First-principles data

A sheet of HgTeSe2 (C2/m) (1 layer) was studied in r2SCAN+D3(BJ), where its CBM depth below vacuum equals 3.79 eV. Within PBEsol, Bi2SnZn(110) surface (I-42d, tetragonal) (d_slab = 4.6 Å) is found to have a CBM depth below vacuum of 4.12 eV. Within PBEsol, Bi2MnMgS4Br2(110) surface (C2/m, monoclinic) (d_slab = 11.1 Å) (remark: not the ground state) is found to have a CBM depth below vacuum of 4.29 eV. An isolated sheet of ordered GeSe0.5Te0.5 (Pmc21, orthorhombic) (3-layer) was studied in LDA (remark: doubtful: the cells may differ in a second way, such as a distortion that only some of them made, so their differences needn't come from the stated change), where its CBM depth below vacuum equals 4.27 eV. An isolated sheet of GaInSSe (Cm, monoclinic) (2-layer) was studied in rev-vdW-DF2 (remark: doubtful), where its CBM depth below vacuum equals 4.17 eV. Within HSE06, the (010) surface of BaMgSi (Pnma) (7.1 Å film) is found to have a CBM depth below vacuum of 2.93 eV. ScRbGeBr6(11-20) surface (P312, trigonal) (d_slab = 3.5 Å) was studied in HSE06, where its CBM depth below vacuum equals 3.10 eV. An isolated sheet of LaH2I (R-3m, rhombohedral) (2-layer) was studied in HSEsol, where its CBM depth below vacuum equals 3.54 eV.